Calculated properties

Calculations on the (110) surface of Mg3ZnS4 [P4/mmm] (12.7 Å film) with LDA yield an electron affinity of 4.2 eV.
Calculations on monoclinic O6Se2Sn [P2_1/c] with MACE-MPA-0 (machine-learned potential) yield a mean atomic volume of 16 A^3/atom.